Simulation summary

Within rVV10, a sheet of V2CdCl6 (space group C2/m) (1 layer) (remark: not the ground state) is found to have an electron affinity of 3.9 eV. Within HSE12, the (11-20) surface of RbLiSnF6 (space group P312) (10.8 Å film) is found to have an electron affinity of 3.5 eV. Within DFT-r2SCAN, the (100) orthorhombic Cd2HgS2Se surface (space group Cmc21) (film thickness 6.3 Å) is found to have an electron affinity of 4.1 eV. Within HISS, a sheet of WSTe is found to have an electron affinity of 3.6 eV. Within TASK, the (100) tetragonal HgZn2SSe2 surface (space group I-4m2) (film thickness 6.0 Å) is found to have an electron affinity of 3.5 eV. Within DFT-PBEsol, a 2D sheet of HfTeSe4 is found to have an electron affinity of 4.5 eV. Within HSE12, the (001) orthorhombic SmOF surface (space group Pnma) (film thickness 3.4 Å) is found to have an electron affinity of 2.3 eV. Within DFT-r2SCAN, the (010) orthorhombic Cd3Se2Te surface (space group Imm2) (film thickness 13.2 Å) is found to have an electron affinity of 4.3 eV. Within HISS+SOC, the (001) surface of orthorhombic CsMnO4 (space group Pnma) (11.9 Å film) is found to have an electron affinity of 4.8 eV. the (100) orthorhombic Hg2ZnO3 surface (space group Cmc21) (film thickness 15.8 Å) was studied in r2SCAN+D3(BJ), where its electron affinity equals 5.1 eV. Within DFT (LDA), the (100) orthorhombic MgCdZn3Te5 surface (space group Imm2) (film thickness 4.4 Å) is found to have an electron affinity of 3.3 eV. A sheet of HfTiS4 (space group C2/m) (4 layers) was studied in HSE06+D3, where its electron affinity equals 5.4 eV.